Simulation summary

Formula & Space group & Functional & Cell parameter a [Å] & Volumetric mass density [g/cc] & Mean NN distance [Å] & Longest Hf–X distance (X = first-shell neighbor) [Å] \\
\hline
Hf2CrN3 & P-3m1 & DFT-PBE & 3.164 & 11.61 & 2.187 & 2.264 \\